DFT results

* O6SnTa2 (C2/m, No. 12): MACE-MPA-0 (machine-learned potential) shear modulus (Hill average) 45.66 GPa, Young's modulus (Hill average) 119.8 GPa, Poisson's ratio (Hill average) 0.312, longitudinal speed of sound in a polycrystal 4.848 km/s, transverse speed of sound in a polycrystal 2.534 km/s, elastic Debye temperature 342.5 K